First-principles data

HSE06 on r²SCAN geometries run on a-InGaZnO (In:Ga:Zn = 1:3:6), Ga atom (neighbours O at 1.84, 1.88 and 1.95 Å; H at 1.54 Å; nearest metal Zn at 2.86 Å; 1.54 Å from the defect) at an O vacancy holding one H (charge -1; as H on metal; the missing O was bonded to 2 Ga and 1 Zn; nearest metals Ga at 1.7 Å, Zn at 1.9 Å, Ga at 2.5 Å, Zn at 3.2 Å and Ga at 3.3 Å) (remark: such values missed their lab check; a learned potential made the glass; it may ionize in a larger cell; metals trap two of the electrons, and in HSE06 such forms are almost never as stable as charge +1) finished: quadrupole coupling C_Q of ⁷¹Ga = -30.0 MHz, field-gradient asymmetry η = 0.48
DFT (r2SCAN) run on amorphous Ga-Zn oxide (Ga:Zn = 1:1), Ga atom (with a share of the trapped electrons; neighbours O at 1.96, 1.97 and 1.97 Å; nearest metal Zn at 2.41 Å; 2.56 Å from the defect) at interstitial H (charge -1; as a hydroxyl; nearest metals Zn at 2.4 Å, Ga at 2.5 Å, Ga at 2.6 Å, Zn at 2.7 Å and Ga at 3.0 Å) (remark: such values missed their lab check; a learned potential made the glass; metals trap two of the electrons; includes a lasting rearrangement of the glass) finished: quadrupole coupling C_Q of ⁷¹Ga = 35.7 MHz, field-gradient asymmetry η = 0.54
HSE06 on r²SCAN geometries run on amorphous form of Ga2O3, Ga atom (bonded to 4 O; 3.94 Å from the defect) at interstitial H (charge +1; as a hydroxyl; nearest metals Ga at 2.4 Å, Ga at 2.5 Å, Ga at 2.7 Å, Ga at 3.0 Å and Ga at 3.5 Å) (remark: such values missed their lab check; a learned potential made the glass; includes a lasting rearrangement of the glass) finished: quadrupole coupling C_Q of ⁷¹Ga = 28.9 MHz
LAK on r²SCAN geometries run on a-InGaZnO (In:Ga:Zn = 1:4:1), Ga atom (neighbours O at 1.88, 1.89, 2.02 and 2.06 Å; H at 1.66 Å; nearest metal Zn at 3.04 Å; 1.66 Å from the defect) at interstitial H (charge -1; as H on metal; nearest metals Ga at 1.7 Å, Ga at 1.8 Å, Ga at 2.6 Å, Zn at 2.7 Å and In at 3.1 Å) (remark: such values missed their lab check; a learned potential made the glass; usually not the lowest form at this charge) finished: quadrupole coupling C_Q of ⁷¹Ga = -13.3 MHz, field-gradient asymmetry η = 0.18
HSE06 on r²SCAN geometries run on a-InGaO (In:Ga = 1:5), Ga atom (bonded to 4 O; 2.90 Å from the defect) at an O vacancy holding two H (charge 0; as two H on metals; the missing O was bonded to 1 In and 2 Ga; nearest metals Ga at 1.6 Å, Ga at 2.1 Å, In at 2.4 Å, Ga at 3.2 Å and Ga at 3.6 Å) (remark: such values missed their lab check; a learned potential made the glass) finished: quadrupole coupling C_Q of ⁷¹Ga = 23.4 MHz
LAK on r²SCAN geometries run on a-InGaZnO (In:Ga:Zn = 3:1:2), Ga atom (bonded to 4 O; 3.42 Å from the defect) at an O vacancy holding one H (charge +1; as H on metal; the missing O was bonded to 1 In and 2 Zn; nearest metals Zn at 1.9 Å, Zn at 2.0 Å, In at 2.1 Å, In at 3.3 Å and Ga at 3.4 Å) (remark: such values missed their lab check; a learned potential made the glass) finished: quadrupole coupling C_Q of ⁷¹Ga = 21.1 MHz
LAK on r²SCAN geometries run on amorphous In-Ga oxide (In:Ga = 1:2), Ga atom (bonded to 6 O; 3.76 Å from the defect) at an O vacancy holding two H (charge 0; as two H on metals; the missing O was bonded to 2 In and 1 Ga; nearest metals Ga at 1.9 Å, Ga at 2.7 Å, In at 2.9 Å, Ga at 3.2 Å and In at 3.3 Å) (remark: such values missed their lab check; a learned potential made the glass) finished: quadrupole coupling C_Q of ⁷¹Ga = 16.5 MHz
HSE06 on r²SCAN geometries run on a-GaZnO (Ga:Zn = 2:1), Ga atom (bonded to 4 O; to 5 O without the defect; 2.21 Å from the defect) at an O vacancy holding one H (charge +1; as H on metal; the missing O was bonded to 2 Ga and 2 Zn; nearest metals Ga at 2.2 Å, Zn at 2.4 Å, Ga at 2.4 Å, Zn at 2.6 Å and Ga at 3.5 Å) (remark: such values missed their lab check; a learned potential made the glass) finished: quadrupole coupling C_Q of ⁷¹Ga = -18.1 MHz